| compound | space group | theory | refractive index at 589 nm (at 31° from a) | refractive index at 589 nm (at 48° from c) | refractive index at 589 nm (at 12° from b) |
|---|---|---|---|---|---|
| Al1 H8 La1 Li2 | P-1 | r2SCAN shifted to the HSE06 gap | 2.15 | 2.28 | 2.30 |